DFT-r2SCAN run on HfV3Al2C2 (P3m1, No. 156), Mo_V (site 3 of 3), 1 out of 12 finished: unit-cell edge length a = 2.989 Å, lattice parameter c = 13.48 Å, average distance from the dopant site to its 3 nearest neighbors = 2.102 Å, relative change in volume per atom = 0.611 %
DFT-r2SCAN run on La5Pt2Sn (Fmmm, No. 69) finished: unit-cell edge length a = 11.70 Å, unit cell dimension b = 11.70 Å, lattice parameter c = 13.95 Å
r2SCAN+D3(BJ) run on SbSe (P-3m1), S substituting for Se (site 3 of 3), 1 in 24 finished: unit-cell edge length a = 4.072 Å, lattice parameter c = 23.15 Å, average distance from the dopant site to its 6 nearest neighbors = 2.940 Å, relative change in volume per atom = -0.285 %
DFT-r2SCAN run on MnFe2Pd2Ni7 (P-4m2, No. 115), Au_Pd, 1 out of 8 finished: unit-cell edge length a = 3.620 Å, lattice parameter c = 10.86 Å, average distance from the dopant site to its 12 nearest neighbors = 2.608 Å, relative change in volume per atom = 0.394 %
DFT-HSE06 run on Si2N2O (Cmc21, No. 36), Ru_Si, doped with 12.5% ruthenium finished: unit-cell edge length a = 9.105 Å, unit cell dimension b = 5.529 Å, lattice parameter c = 4.885 Å, average distance from the dopant site to its 4 nearest neighbors = 1.899 Å, relative change in volume per atom = 3.402 %
DFT-r2SCAN run on Ba2ScPd4Sb3 (P-4m2, No. 115) finished: unit-cell edge length a = 4.655 Å, lattice parameter c = 11.17 Å
DFT-r2SCAN run on V2PdCu (P4/mmm, No. 123), Ag_Cu, 1 out of 8 finished: unit-cell edge length a = 3.651 Å, lattice parameter c = 3.980 Å, average distance from the dopant site to its 12 nearest neighbors = 2.712 Å, relative change in volume per atom = 1.337 %
DFT-r2SCAN run on A15 V3Pd, Sn_V, 1 out of 24 finished: unit-cell edge length a = 4.806 Å, average distance from the dopant site to its 14 nearest neighbors = 2.850 Å, relative change in volume per atom = 1.579 %
DFT-r2SCAN run on CrPt2Pd (P4/mmm), Ni substituting for Cr, 1 in 8 finished: unit-cell edge length a = 3.894 Å, lattice parameter c = 3.877 Å, average distance from the dopant site to its 12 nearest neighbors = 2.734 Å, relative change in volume per atom = -0.262 %
DFT-r2SCAN run on pyrite-type IrO2, Pd_Ir, 1 out of 16 finished: unit-cell edge length a = 4.883 Å, average distance from the dopant site to its 6 nearest neighbors = 2.050 Å, relative change in volume per atom = 0.104 %
DFT-HSE06 run on Al3BNP3 (Cm, No. 8) finished: unit-cell edge length a = 11.67 Å, unit cell dimension b = 3.495 Å, lattice parameter c = 6.163 Å, density ρ = 2.657 g/cm3, average nearest-neighbor distance = 1.980 Å, interaxial angle β in the conventional cell = 98.95 deg
DFT-r2SCAN run on SrAgCu2Sb2 (P-3m1, No. 164), Ga_Sb, 1 out of 8 finished: unit-cell edge length a = 4.416 Å, lattice parameter c = 7.726 Å, average distance from the dopant site to its 10 nearest neighbors = 2.925 Å, relative change in volume per atom = -1.823 %